{"formula": "CuPt-ordered Ga2AsSb", "sg": "R3m", "case": "uniaxial strain ∥ [1-100]: -2%", "xc": "LDA", "volume per atom [Å^3/atom]": 24.8}